Computed values

A surface Hf atom (bonded to 6 O, and to O of the adsorbate; 3.3 Å below the adsorbate-free surface's top heavy atom; one of 2 alike) beside intact adsorbed Ti(OMe)4 on amorphous HfO2 with 6.7 OH groups/nm² (surface coverage 0.84 nm⁻²) was studied in r2SCAN on r2SCAN+rVV10 geometries (remark: one small patch, and a learned potential made the glass; a bond of the surface opens), where its ground-state q_Bader(Hf) equals 2.63 e and its Bader charge of Hf with the core hole (hole charge included) equals 2.77 e.
A Hf atom (bonded to O and 11 C, and to O of the surface) of intact adsorbed Hf(MeCp)2Me(OMe) on Ru(0001)-(2×2) with 0.25 ML of O in hcp sites (surface coverage 0.57 nm⁻²) was studied in r2SCAN on r2SCAN+rVV10 geometries (remark: at best metastable, as a reacted form is lower), where its ground-state q_Bader(Hf) equals 2.23 e, its Bader charge of Hf with the core hole (hole charge included) equals 2.12 e and its Bader electrons gained by the adsorbate upon core-hole creation (overestimates the charge transfer) equals 0.55.
The aluminum-aluminum pair (AlSi–AlSi) in hafnon (hafnium silicate) (charge state 0) was studied in DFT-r2SCAN, where its QTAIM charge of a single Hf atom 3.0 Å away from the defect centre equals 2.69 e, its mean Bader charge on 2 O atoms at 3.4 Å from the defect centre equals -1.44 e, its QTAIM charge of a single Hf atom 4.0 Å away from the defect centre equals 2.73 e, its QTAIM charge of a single O atom 4.1 Å away from the defect centre equals -1.48 e, its QTAIM charge of a single O atom 4.2 Å away from the defect centre equals -1.48 e and its QTAIM charge of a single Hf atom 4.3 Å away from the defect centre equals 2.71 e.
Within r2SCAN (VASP), Hf_Au at the (111) CTB in cubic gold (Fm-3m) is found to have a net atomic charge of Hf from Bader analysis, site nearest the fault plane of 2.0 e, a d_min(Hf–Au) at the site closest to the fault plane of 2.890 Å, a distance of the Hf atom from its nominal position when occupying the site nearest the fault plane of 0.00 Å, a hafnium Bader net charge away from the fault (bulk-like site) of 2.0 e, a shortest nearest-neighbour distance d(Hf–Au) at a site remote from the fault of 2.890 Å and a Hf off-site displacement (far from the fault plane) of 0.00 Å.
The hafnium-strontium pair (HfAl–SrLa) in rhombohedral LAO (charge 0, atom: Hf with 6 O at 2.00 to 2.03 Å, part of the defect) was studied in DFT-r2SCAN, where its Hf Bader charge q (ground state) equals 2.52 e.
A Hf atom (in C8H26HfN4; bonded to 4 N, and to 2 O of the surface) of reacted Hf(NMe2)4 (turned into C8H26HfN4 (with H2 from the slab, on O)) on amorphous Ta2O5 with 4.7 OH groups/nm² (surface coverage 0.79 nm⁻²) was studied in r2SCAN on r2SCAN+rVV10 geometries (remark: one small patch, and a learned potential made the glass; the surface is metastable, as it has a lower form; other products may be lower), where its ground-state q_Bader(Hf) equals 2.49 e, its Bader charge of Hf with the core hole (hole charge included) equals 2.52 e and its Bader electrons gained by the adsorbate upon core-hole creation (overestimates the charge transfer) equals 0.23.
A Hf atom (bonded to 1 N at 2.01 Å and 6 O at 2.10 to 2.38 Å; bonded to the added N; 2.9 Å into the orthorhombic Hf0.5Zr0.5O2 from the electrode's outer plane that the polarization points towards) at N on O's site (4.0 Å into the orthorhombic Hf0.5Zr0.5O2 from the electrode's outer plane that the polarization points towards) in a stack of orthorhombic Hf0.5Zr0.5O2 between TiN(111) electrodes with 5.6 more O per nm² was studied in DFT-r2SCAN (remark: one small model of the interface; the oxide has a head-to-head domain wall), where its q_Bader(Hf) in the ground state equals 2.62 e and its occupancy gain of the atom carrying the core hole (states within about ±1 eV of EF) equals 0.57.
Within DFT-r2SCAN, hafnium diffusion by exchange with a vacancy in hexagonal zirconium diboride (P6/mmm) (substituting for Zr, as a complex with a vacant Zr site) is found to have a Bader charge of Hf in the lowest-energy configuration of 1.72 e, a local magnetic moment on Hf in the most stable configuration of 0 μB, a ground-state relaxation volume of -4.8 Å3, a d_min(Hf-B) in the lowest-energy configuration of 2.53 Å and a d_min(Hf-Zr) in the lowest-energy configuration of 3.16 Å.